First-principles data

At the r2SCAN+rVV10 level, monoclinic (P21/c) ZrO2 with Ba on 3.12% of the cation sites and compensating vacancies on 1.56% of the O sites (clamped to the polar phase's (001) plane at +2% biaxial strain, in its own lowest orientation, one quasi-random Zr31BaO63 cell) (remark: not checked against measurements) shows an energy relative to the polar o-phase (Pca2_1) film of -43.3 meV per formula unit.
According to DFT (r2SCAN), polar orthorhombic (Pca21) Hf$_{0.5}$Zr$_{0.5}$O$_2$ with Y on 6.25% of the cation sites and compensating vacancies on 1.56% of the O sites (Hf$_{15}$Zr$_{15}$Y$_2$O$_{63}$ SQS supercell, one configuration, matched to the polar phase's (111) plane at +1% biaxial strain, own lowest-energy orientation) (remark: not checked against measurements) has an energy relative to the polar o-phase (Pca2_1) film of 0.0 meV per formula unit.
At the DFT (r2SCAN) level, non-polar orthorhombic (Pbcn) HfO2 with Sc on 6.25% of the cation sites and compensating vacancies on 1.56% of the O sites (clamped to the polar phase's (001) plane at -3% biaxial strain, in its own lowest orientation, one quasi-random Hf30Sc2O63 cell) (remark: not checked against measurements) shows an energy relative to the polar o-phase (Pca2_1) film of -23.0 meV per formula unit.
At the r2SCAN+rVV10 level, HfO$_2$ in the monoclinic P21/c phase (in-plane lattice fixed to the polar phase's (101) plane at -3% biaxial strain, most stable orientation of this phase) (remark: not checked against measurements; the monoclinic phase is strongly distorted) shows an energy relative to the polar o-phase (Pca2_1) film of -6.7 meV per formula unit.
At the DFT-LDA level, P42/nmc tetragonal Hf$_{0.5}$Zr$_{0.5}$O$_2$, Ga on 6.25% of cation sites, compensating O vacancies on 1.56% of O sites (Hf$_{15}$Zr$_{15}$Ga$_2$O$_{63}$ SQS supercell, one configuration, matched to the polar phase's (001) plane at -2% biaxial strain, own lowest-energy orientation) (remark: the same calculation in r2SCAN+rVV10 missed its lab check; the tetragonal cell is distorted, and is tetragonal only on average) shows an energy relative to the polar o-phase (Pca2_1) film of -8.0 meV per formula unit.
At the DFT-LDA level, monoclinic (P21/c) Hf0.5Zr0.5O2 with Mg on 3.12% of the cation sites and compensating vacancies on 1.56% of the O sites (clamped to the polar phase's (001) plane at -1% biaxial strain, in its own lowest orientation, one quasi-random Zr16Hf15MgO63 cell) (remark: not checked against measurements) shows an energy relative to the polar o-phase (Pca2_1) film of -32.1 meV per formula unit.
According to DFT-LDA, antipolar orthorhombic (Pbca) HfO2 with Si on 6.25% of the cation sites (clamped to the polar phase's (001) plane at 0% biaxial strain, in its own lowest orientation, one quasi-random Hf30Si2O64 cell) (remark: not checked against measurements) has an energy relative to the polar o-phase (Pca2_1) film of 19.1 meV per formula unit.
At the DFT-LDA level, Hf$_{0.5}$Zr$_{0.5}$O$_2$ in the tetragonal P42/nmc phase with 6.25% titanium substitution on the cation sublattice (Hf$_{15}$Zr$_{15}$Ti$_2$O$_{64}$ SQS supercell, one configuration, matched to the polar phase's (001) plane at -3% biaxial strain, own lowest-energy orientation) (remark: the same calculation in r2SCAN+rVV10 missed its lab check) shows an energy relative to the polar o-phase (Pca2_1) film of 2.5 meV per formula unit.
At the DFT (PBEsol) level, polar orthorhombic (Pca21) ZrO$_2$ with Mg on 3.12% of the cation sites and compensating vacancies on 1.56% of the O sites (Zr$_{31}$MgO$_{63}$ SQS supercell, one configuration, matched to the polar phase's (001) plane at -3% biaxial strain, own lowest-energy orientation) (remark: not checked against measurements) shows an energy relative to the polar o-phase (Pca2_1) film of -57.6 meV per formula unit.
According to DFT (r2SCAN), ZrO$_2$ in the tetragonal P42/nmc phase with 6.25% germanium substitution on the cation sublattice (Zr$_{30}$Ge$_2$O$_{64}$ SQS supercell, one configuration, matched to the polar phase's (001) plane at -3% biaxial strain, own lowest-energy orientation) (remark: the same calculation in r2SCAN+rVV10 missed its lab check) has an energy relative to the polar o-phase (Pca2_1) film of -45.1 meV per formula unit.
According to DFT-LDA, P42/nmc tetragonal HfO$_2$, Al on 6.25% of cation sites, compensating O vacancies on 1.56% of O sites (Hf$_{30}$Al$_2$O$_{63}$ SQS supercell, one configuration, matched to the polar phase's (001) plane at -3% biaxial strain, own lowest-energy orientation) (remark: the same calculation in r2SCAN+rVV10 missed its lab check; the tetragonal cell is distorted, and is tetragonal only on average) has an energy relative to the polar o-phase (Pca2_1) film of -5.6 meV per formula unit.
According to DFT (r2SCAN), P42/nmc tetragonal ZrO$_2$, Sr on 3.12% of cation sites, compensating O vacancies on 1.56% of O sites (Zr$_{31}$SrO$_{63}$ SQS supercell, one configuration, matched to the polar phase's (111) plane at +3% biaxial strain, own lowest-energy orientation) (remark: the same calculation in r2SCAN+rVV10 missed its lab check; the tetragonal cell is distorted, and is tetragonal only on average) has an energy relative to the polar o-phase (Pca2_1) film of -6.2 meV per formula unit.